First-principles data

cubic RuPdGa2 (Fm-3m, no. 225)
functional: DFT (LDA)
density of states N(E) averaged over approximately EF ± 0.4 eV: 0.448 states/eV per atom

orthorhombic TiRuSi (Pnma, no. 62), Ge atom occupying a Si lattice site, 1-in-8 replacement
functional: r2SCAN+rVV10
density of states N(E) averaged over approximately EF ± 0.4 eV: 0.443 states/eV per atom

orthorhombic CaRhBi (Pnma, no. 62)
functional: BEEF-vdW
density of states N(E) averaged over approximately EF ± 0.4 eV: 0.623 states/eV per atom

δ-Al3Ni2 (P-3m1), As substituting for Ni, 1 in 18
functional: DFT (LDA)
density of states N(E) averaged over approximately EF ± 0.4 eV: 0.249 states/eV per atom

triclinic Ge4C (P-1, no. 2), As atom occupying a Ge lattice site (site 4 of 4), 1-in-24 replacement
functional: r2SCAN+D3(BJ)
density of states N(E) averaged over approximately EF ± 0.4 eV: 0.104 states/eV per atom

monoclinic Mg2LaCo9 (C2/m, no. 12), neutral missing Co atom (12-fold site), 36-atom supercell
functional: DFT (r2SCAN)
density of states N(E) averaged over approximately EF ± 0.4 eV: 0.768 states/eV per atom
spin polarization near the Fermi level: -59.40 %
total magnetic moment per cell: 40.69 μ_B
maximum site-projected spin moment: 1.923 μ_B

monoclinic TaMo2S3Se3 (Cm, no. 8), neutral Ta on the Mo site (next to 1 S and 5 Se), 27-atom supercell
functional: r2SCAN+SOC
density of states N(E) averaged over approximately EF ± 0.4 eV: 0.402 states/eV per atom

monoclinic NbW6Al (C2/m, no. 12)
functional: r2SCAN+SOC
density of states N(E) averaged over approximately EF ± 0.4 eV: 0.519 states/eV per atom

tetragonal V8Rh (I4/mmm, no. 139), neutral Rh on the vanadium site (next to 8 V), 27-atom supercell
functional: DFT (r2SCAN)
density of states N(E) averaged over approximately EF ± 0.4 eV: 0.956 states/eV per atom

tetragonal YPt2Zn (P4/mmm, no. 123), neutral Pt on the Zn site, 32-atom supercell
functional: DFT (r2SCAN)
density of states N(E) averaged over approximately EF ± 0.4 eV: 0.240 states/eV per atom

rhombohedral Sc5Ti3N8 (R-3m, no. 166), In atom occupying a Sc lattice site (site 1 of 3), 10% In doping
functional: DFT (PBEsol)
density of states N(E) averaged over approximately EF ± 0.4 eV: 0.257 states/eV per atom

orthorhombic ordered ZrI0.5Br2.5 (Amm2, no. 38), Te atom occupying an I lattice site, 1-in-4 replacement
functional: rVV10
density of states N(E) averaged over approximately EF ± 0.4 eV: 0.428 states/eV per atom

monoclinic Zr5NbC6 (C2/m, no. 12), neutral missing C atom (site 2 of 2), 36-atom supercell
functional: MS0
density of states N(E) averaged over approximately EF ± 0.4 eV: 0.204 states/eV per atom

triclinic Pt2Cu (P-1, no. 2), neutral missing Pt atom (site 2 of 4), 36-atom supercell
functional: DFT (r2SCAN)
density of states N(E) averaged over approximately EF ± 0.4 eV: 0.806 states/eV per atom

orthorhombic Ca2MgPt4Ge3 (C222, no. 21), Au atom occupying a Pt lattice site (site 2 of 3), 1-in-12 replacement
functional: vdW-DF3-opt1
remark: doubtful: the cells may differ in a second way, such as a distortion that only some of them made, so their differences needn't come from the stated change
density of states N(E) averaged over approximately EF ± 0.4 eV: 0.505 states/eV per atom

Ba2MgGa4Al3 (P-4m2)
functional: DFT (r2SCAN)
density of states N(E) averaged over approximately EF ± 0.4 eV: 0.291 states/eV per atom